Calculated properties

* T-YTaO<sub>4</sub>: r2SCAN + spin-orbit coupling valence spin splitting 0.00 meV, valence spin splitting coefficient α 0.00 eV Å, conduction spin splitting 0.00 meV, conduction spin splitting coefficient α 0.00 eV Å
* monoclinic Y(SeO<sub>3</sub>)F (space group No. 11): r2SCAN + spin-orbit coupling valence spin splitting 0.00 meV, valence spin splitting coefficient α 0.00 eV Å, conduction spin splitting 0.00 meV, conduction spin splitting coefficient α 0.00 eV Å